| crystal | method | electronic DOS in a window of about ±0.2 eV centered on the Fermi energy [states/eV per atom] | mean Fermi velocity ⟨v<sub>F</sub>⟩ [10⁵ m/s] | Drude ħω_p (rms average over x, y and z) [eV] | basal-plane Drude plasma energy ħω_p [eV] | unscreened plasma frequency along c [eV] | product of resistivity and electron mean free path, averaged over directions [10⁻¹⁶ Ω m²] |
|---|---|---|---|---|---|---|---|
| alpha-magnesium metal | LDA (VWN) | 0.385 | 10.07 | 7.918 | 7.692 | 8.352 | 9.158 |